## C (Fd-3m), O on C's site next to a vacancy of C, net spin 3 μB at charge -1 and 2 μB at charge -2
HSE06 results
remark: the spin is unsure; a lower electronic state was found; such values missed their lab check
0 K emission peak width (FWHM) for capture of a VBM hole by the -2 charge state: 0.31 eV

## monoclinic HfO₂, Si-on-Hf substitution complexed with a W-on-Hf substitution, overall spin moment 2 μB when the defect charge is -2, 1 μB when it is -3, metastable arrangement when it is -2
HSE06 results
remark: the pair isn't bound at some charges; the host also self-traps holes; such values missed their lab check
0 K emission peak width (FWHM) for capture of a VBM hole by the -3 charge state: 0.49 eV

## β-Ga2O3 (C2/m), vacancy of Ga next to interstitial H, on the Ga site with 4 O neighbours at a mean 1.84 Å, net spin 1 μB at charge -1 and 0 μB at charge -2, in a metastable form at charge -2
HISS results
remark: the host also self-traps holes; such values missed their lab check
0 K emission peak width (FWHM) for capture of a VBM hole by the -2 charge state: 0.60 eV

## α-Al₂O₃, C-on-O substitution, overall spin moment 1 μB when the defect charge is +5, 0 μB when it is +4, metastable arrangement when it is +4
HSE06 results
remark: it has rearranged away from the named sites; one charge is never the lowest (negative U); the same atoms are lower as another defect; an unsure charge correction; such values missed their lab check
PL band width W(0 K) for electron capture by the +5 state: 0.85 eV

## 3C-SiC (F-43m), Fe on Si's site, net spin 3 μB at charge +1 and 4 μB at charge 0
HISS results
remark: such values missed their lab check
PL band width W(0 K) for electron capture by the +1 state: 0.38 eV